We ran AM05 on Nb6GaPt (Pm-3, no. 200) and found that its density of states within about 0.2 eV of the Fermi energy is 1.490 states/eV per atom.
We ran optB88-vdW on LaYSbBi (R3m) (+2% uniaxial strain along [11-20]) and found that its density of states within about 0.2 eV of the Fermi energy is 0.143 states/eV per atom.
When LiNbPt2 (P4/mmm, no. 123) is calculated with WC, the density of states within about 0.2 eV of the Fermi energy is 0.607 states/eV per atom.
We ran LAK on Sc2Au4Cd3 (P-3m1, no. 164) and found that its density of states within about 0.2 eV of the Fermi energy is 0.490 states/eV per atom.